First-principles data

ωB97X-D3(BJ) gives gaseous IrMe2⁻ (singlet, anion of: dimethyliridium) (remark: a ground state's spin is unsure) a Ir-C distance (center to ligand) of 1.973 Å and a C-Ir-C angle of 121 degrees. LAK gives Y replacing Si in the Ru(0001) / a-SiO2 / Ru(0001) stack with 1.1 O atoms per nm² in excess (2.6 Å from the outer electrode plane, interface 1, nearest neighbours 4 O, 10.5×10¹³ per cm²) (remark: one site in one model) a number of Bader electrons that the electrode gains from the defect of -0.29 and a Bader charge of the Y atom of 2.20 e. HSE06 gives Li on Ga's site in wurtzite GaN (P63mc) (in its lowest form at each charge) (remark: not checked against measurements) a transition level above the valence band top at a hydrostatic volume change of -1.5% (0/-1) of 0.614 eV, a transition level above the valence band top at a hydrostatic volume change of +1.5% (0/-1) of 0.651 eV, a transition level above the valence band top at -2% biaxial strain in the (001) plane (0/-1) of 0.582 eV, a transition level above the valence band top at +2% biaxial strain in the (001) plane (0/-1) of 0.571 eV, a transition level above the valence band top at -1% strain under uniaxial stress along [100] in the most favourable orientation (0/-1) of 0.600 eV and a transition level above the valence band top at +1% strain under uniaxial stress along [100] in the most favourable orientation (0/-1) of 0.630 eV. HSE06 (partly with r2SCAN force constants) + T-matrix and Boltzmann transport predicts that an interstitial B atom in Si (elemental silicon) ([defect] = 1×10²⁰ cm⁻³, q = +1, ignoring scattering from mobile carriers) (remark: the same calculation in r2SCAN missed its lab check on dopants that give free carriers; from a small supercell, whose images affect the defect strongly) has a mean phonon-defect scattering rate (1 THz) of 0.017 ns⁻¹, a mean phonon-defect scattering rate (1.5 THz) of 0.11 ns⁻¹, a mean phonon-defect scattering rate (2 THz) of 0.43 ns⁻¹, a mean phonon-defect scattering rate (3 THz) of 5.0 ns⁻¹, a mean phonon-defect scattering rate (4 THz) of 45 ns⁻¹ and a mean phonon-defect scattering rate (6 THz) of 140 ns⁻¹. transition-state theory on optB88-vdW//r2SCAN+rVV10 predicts that HfCl4 adsorbed on a full inhibitor layer of aniline (bound by aniline → C6H6N* + H*; 1.4 per nm²), less one molecule per cell, on dried a-SiO2 with strained, exposed Si sites and 1.4 free OH/nm² (at a gas pressure of 10 Pa, in a 1.45 nm² simulation cell) (remark: not checked against measurements; one patch of a glass that a learned potential made; the slab has a lower form; with estimated vibrations) has a log10 of the equilibrium fractional coverage by the intact molecule, ignoring reactions (250 °C) of -1.0. r2SCAN+rVV10 gives tetragonal (P42/nmc) Hf0.5Zr0.5O2:Sr with Sr at a cation-site fraction of 3.12% and compensating V_O at an O-site fraction of 1.56% (on a (111) polar-phase template at -1% epitaxial strain, in its own energetically favored orientation, one Zr16Hf15SrO63 quasirandom configuration) (remark: the tetragonal cell is distorted, and is tetragonal only on average) a mean Bader charge of Sr of 1.59 e, a mean Bader charge of Hf of 2.73 e, a mean Bader charge of Zr of 2.69 e and a mean Bader charge of O of -1.36 e. ωB97X-D3(BJ) predicts that gaseous YI2⁻ (singlet, anion of: yttrium diiodide) has a Hirshfeld charge on the Y atom of -0.16 e and a Hirshfeld charge on each I atom of -0.42 e. transition-state theory on optB88-vdW//r2SCAN+rVV10 predicts that the reaction [C5H9O2]* + HfCp(NMe2)3 → NMe2* + [C5H9O2]Hf(C5H5)(NMe2)2* (HfCp(NMe2)3 = (cyclopentadienyl)tris(dimethylamido)hafnium) at a full inhibitor layer of pivalic acid (bound by tBuCOOH → C5H9O2* + ½ H2; 3.8 per nm²), less one molecule per cell, on pristine Ru(0001) (at a gas pressure of 10 Pa, in a 1.57 nm² simulation cell) (remark: not checked against measurements; from a constrained structure, not a true saddle; with estimated vibrations) has a log10 of the rate constant of the reaction from the adsorbed state in s⁻¹ (250 °C) of -17.3.